First-principles data

C₁₄H₁₂N₂O₄SZn [P1̄, triclinic] by r2SCAN with spin–orbit coupling → spin splitting of the valence band 0.00 meV, coefficient α of the SOC-induced valence-band spin splitting 0.00 eV Å, conduction-band spin splitting 0.00 meV, spin-splitting coefficient α_CB 0.00 eV Å
SrBi4Fe5O15 [P1] by r2SCAN+U → hole effective mass m_h* at 8° from [100] 2.1 m₀, hole effective mass at 10° from the b axis 4.0 m₀, effective hole mass along a direction tilted 8° from the normal to the a–b plane 7.7 m₀
U₂RhC₂ [I4/mmm, tetragonal] by r²SCAN → optical absorption per unit volume of a small spherical particle in water between 400 and 700 nm 12 μm²/μm³, optical absorption per unit volume of a small spherical particle in water between 700 and 1350 nm 4.7 μm²/μm³
TlIrF₆ [R3̄, rhombohedral] by r2SCAN shifted to the HSE06 gap → calculated energy difference ΔE (absorption onset minus band gap) 0.12 eV, direct absorption edge (α = 10 μm⁻¹) 1.80 eV, absorption coefficient at 589 nm from direct transitions 0.068 per μm, ideal solar conversion efficiency of a 0.5 micron thick PV cell without phonon-assisted absorption 14.0 %